Simulation summary

With DD-PBE0 on HSE06 geometries, we obtain for Ta_Hf-N_i in baddeleyite-type HfO2 (charge -3, spin 1/2, about C1 symmetry, nucleus: Ta with 6 O at 1.98 to 2.33 Å and 1 N at 2.10 Å, part of the defect and with the most spin) (remark: transition-metal guests' couplings missed their lab check; the orbital term is left out, and may be large; the isotropic part lacks core polarization) a ¹⁸¹Ta anisotropic hyperfine parameter b (A∥ = a + 2b) of 54.5 MHz.

With PBEsol on HSE06 geometries, we obtain for the Ta_i defect in α-Al2O3 [R-3c] (charge 0, spin 1/2, about C1 symmetry, nucleus: Ta with 6 O at 2.16 to 2.22 Å and 2 Al at 2.31 Å, part of the defect and with the most spin) (remark: transition-metal guests' couplings missed their lab check; the orbital term is left out, and may be large; the isotropic part lacks core polarization) a ¹⁸¹Ta anisotropic hyperfine parameter b (A∥ = a + 2b) of 45.8 MHz.

With PBEsol on HSE06 geometries, we obtain for Ta_Zr-O_i in monoclinic ZrO2 [P21/c] (charge 0, spin 1/2, about C1 symmetry, nucleus: Ta with 7 O at 1.94 to 2.31 Å, part of the defect, 3.73 Å from the atom with the most spin) (remark: transition-metal guests' couplings missed their lab check; this charge is never the stable one; the isotropic part lacks core polarization) a ¹⁸¹Ta anisotropic hyperfine parameter b (A∥ = a + 2b) of -0.25 MHz.

Calculations on Mg_Hf-Ta_Hf in HfZrO4 [Pc] (polar orthorhombic phase, Hf and Zr in alternate (001) planes, charge -2, spin 1/2, about C1 symmetry, nucleus: Ta with 7 O at 2.01 to 2.31 Å, part of the defect and with the most spin) with PBEsol on HSE06 geometries (remark: transition-metal guests' couplings missed their lab check; the orbital term is left out, and may be large; the isotropic part lacks core polarization) yield a ¹⁸¹Ta anisotropic hyperfine parameter b (A∥ = a + 2b) of -61.9 MHz.